Calculated properties

With r2SCAN, we obtain for EuRu2 (space group Fd-3m) a magnetic moment per atom of 1.6 μB/atom.
With PBE, we obtain for Li3FeS4 (space group I-42m, No. 121) a heat of formation of -0.7 eV atom⁻¹.
With r2SCAN, we obtain for MgCuIn (space group Pnma, No. 62) a V/N of 18 Å³ per atom.
Calculations on Li4Ni3Fe4O11 (space group Imm2) with HSE06 yield an Eg^HSE06 of 2.19 eV.